First-principles data

Crystal & Symmetry & Case & observed & Method & Remark & Result \\
\hline
Ni$_{7}$Zn$_{3}$ & C2/m, no. 12 & - & - & HISS & doubtful: the run may have ended in a false, metastable or unconverged electronic or spin state & mean density of states in a window of roughly ±0.2 eV centred on E$_{F}$ 0.236 states/eV per atom; spin polarisation near the Fermi level -20.93 %; maximum local spin moment 0.981 μB \\
Zn$_{4}$Si$_{3}$GeO$_{12}$ & P$\bar{1}$, no. 2 & - & - & DFT (r2SCAN) & - & hole conductivity effective mass (directional harmonic mean) 2.182 m₀; mixing energy relative to ZnGeO$_{3}$ and ZnSiO$_{3}$ in the Pnma structure 5.767 meV per atom \\
Mg$_{3}$RhCu$_{2}$In$_{3}$(10$\bar{1}$0) surface & P$\bar{6}$2m, no. 189 & 13.1 Å thick film & - & hybrid DFT (HSE06) & - & work function Φ 4.1 eV \\
Hf$_{2}$PtNiSi$_{2}$(11$\bar{2}$0) surface & R3m, no. 160 & 6.3 Å thick film & - & r²SCAN+rVV10 & - & γ$_{surf}$ 2.6 J/m2 \\
MgPb$_{2}$SSe$_{2}$(11$\bar{2}$0) surface & P3m1, no. 156 & 10.2 Å thick film & - & hybrid DFT (HSE06) & - & average nearest-neighbor distance ⟨d$_{NN}$⟩ 2.667 Å; extent of the slab's atomic coordinates along the surface normal 9.507 Å; min. internuclear distance 2.447 Å \\
21R-SiC & - & substitutional Pd on the Si site (PdSi) (site 7 of 7), 4.76% Pd doping & undoped SiC (21R, R3m): band gap = 2.86 eV (exciton energy gap, at 4.2 or 6 K) & revM11 & doubtful & computed largest gap near E$_{F}$ 4.415 eV; computed highest occupied to lowest unoccupied eigenvalue gap 4.415 eV \\
rocksalt SnSe & Fm$\bar{3}$m, no. 225 & substitutional Br on the Se site (BrSe), site fraction 1/16 & - & hybrid DFT (HSE06) & - & computed highest occupied to lowest unoccupied eigenvalue gap 0.000 eV \\
RhCu$_{2}$Al$_{3}$(11$\bar{2}$0) surface & P$\bar{3}$m1, no. 164 & 8.4 Å thick film & - & DFT (r2SCAN) & - & computed band gap 0.0 eV \\
Cr$_{2}$ZnC(11$\bar{2}$0) surface & R$\bar{3}$m, no. 166 & 7.0 Å thick film & - & DFT (r2SCAN) & - & work function Φ 4.1 eV \\
Cs2SnHg2Te4 & C2/m & (100) surface, 8.1 Å film & - & DFT (LDA) & - & γ$_{surf}$ 0.3 J/m2 \\
Cd$_{8}$Se$_{7}$Te & Pm, no. 6 & neutral Se monovacancy (VSe) (site 2 of 5), pure-element reservoirs, 32-atom supercell & - & SevenNet-l3i5+D3(BJ) (machine-learned potential) & - & ΔE$_{f}$ 2.7 eV \\
PtAgBi$_{2}$(10$\bar{1}$0) surface & P$\bar{3}$m1, no. 164 & 11.5 Å thick film & - & DFT (r2SCAN) & - & γ$_{surf}$ 0.6 J/m2 \\
Nb$_{4}$WMo$_{5}$(110) surface & P4/mmm, no. 123 & 4.5 Å thick film & - & hybrid DFT (HSE06) & doubtful: it includes the strain energy of another functional's geometry & γ$_{surf}$ 3.0 J/m2 \\
ThPt$_{2}$B$_{2}$C(100) surface & I4/mmm, no. 139 & 3.8 Å thick film & - & hybrid DFT (HSE06) & doubtful: it includes the strain energy of another functional's geometry & γ$_{surf}$ 2.0 J/m2 \\
Zr4GaGe7 & C2 & Zn substituting for Ga, 1 in 4 & - & HSE12 & - & mean density of states in a window of roughly ±0.4 eV centred on E$_{F}$ 0.187 states/eV per atom \\
TaOsSb & - & film, in (110) orientation,, approximately 13 Å thick, indexed in the unit cell of the ordered structure & - & HISS+SOC & - & electron affinity 4.1 eV \\
Sn$_{4}$SeS$_{4}$ & I4/m, no. 87 & - & - & PBEsol+D3(BJ) & doubtful: it includes the strain energy of another functional's geometry & ΔE$_{f}$ -0.5 eV atom⁻¹ \\
PdAgF$_{6}$ & P$\bar{1}$, no. 2 & substitutional Cl on the F site (ClF) (site 1 of 6), site fraction 1/36 & - & DFT (r2SCAN) & - & cell length a 5.063 Å; unit-cell edge length b 5.119 Å; cell parameter along the c axis 10.25 Å; average nearest-neighbor distance at the doped site 2.255 Å; relative change in volume per atom 1.982 % \\
TaMo$_{3}$C$_{2}$N$_{2}$(11$\bar{2}$0) surface & P$\bar{6}$m2, no. 187 & 4.3 Å thick film & - & DFT (r2SCAN) & - & mean density of states in a window of roughly ±0.2 eV centred on E$_{F}$ 0.595 states/eV per atom \\
Sr$_{2}$AgZn(010) surface & Amm2, no. 38 & 6.8 Å thick film & - & PET-OMAD-S (machine-learned potential) & - & γ$_{surf}$ 0.5 J/m2 \\
Ba2Au & I41/amd & Pt substituting for Au, 1 in 8 & - & hybrid DFT (HSE06) & - & mean density of states in a window of roughly ±0.4 eV centred on E$_{F}$ 0.686 states/eV per atom \\
Li2ZrO3 & Cmmm & (010) surface, 4.7 Å film & - & HSE12s & - & E$_{vac}$ − E$_{VBM}$ 7.1 eV \\
Nb$_{15}$Ru & Pm$\bar{3}$m, no. 221 & neutral Nb monovacancy (VNb) (site 2 of 4), Nb-rich limit, 32-atom supercell & - & PET-OMAD-S (machine-learned potential) & - & ΔE$_{f}$ 2.2 eV \\
V$_{7}$Ir & I4/mmm, no. 139 & neutral vanadium antisite on the Ir site, V-rich limit, 32-atom supercell & - & DFT-PBEsol & - & ΔE$_{f}$ -0.1 eV \\
Ag$_{2}$In$_{3}$(100) surface & C2/m, no. 12 & 9.0 Å thick film & - & DFT-PBEsol & - & γ$_{surf}$ 0.5 J/m2 \\
BaAuSbTe$_{3}$ & P2$_{1}$/m, no. 11 & substitutional As on the Te site (AsTe) (next to 1 Au and 2 Sb), site fraction 1/12 & - & DFT (r2SCAN) & - & cell length a 9.366 Å; unit-cell edge length b 4.454 Å; ⟨d⟩ from the doped site to its 3 NNs 2.694 Å \\
Fe$_{4}$Pt$_{2}$Pd$_{2}$Ni & - & film, in (100) orientation,, approximately 11 Å thick, indexed in the unit cell of the ordered structure & - & hybrid DFT (HSE06) & - & total magnetic moment per atom 1.7 Bohr magnetons per atom \\
RbTiSe$_{2}$ & - & film, in (001) orientation,, ca. 8 Å thick, in the ordered crystal's own setting, outermost Se sites occupied by Te & - & DFT (r2SCAN) & - & maximum local spin moment 0.967 μB \\
Au$_{2}$Cu$_{8}$Si & - & film, in (100) orientation,, approximately 13 Å thick, indexed in the unit cell of the ordered structure & - & DFT-PBEsol & - & work function Φ 4.8 eV \\
La3ScZn4 & P4/mmm & - & - & DFT (r2SCAN) & - & mean density of states in a window of roughly ±0.2 eV centred on E$_{F}$ 1.040 states/eV per atom \\
Ga$_{6}$PAs$_{2}$Sb$_{3}$ & Cm, no. 8 & neutral P antisite on the Ga site (PGa) (next to 2 As and 2 Sb), cell size N$_{atoms}$ = 36 & - & GAM & doubtful: the k-points may have missed a band edge, or a crossing of bands & computed highest occupied to lowest unoccupied eigenvalue gap 0.079 eV \\
Ga$_{5}$AlPNAs$_{4}$ & Cm, no. 8 & - & - & PET-OMat-S (machine-learned potential) & - & bulk modulus B$_{0}$ 70 GPa \\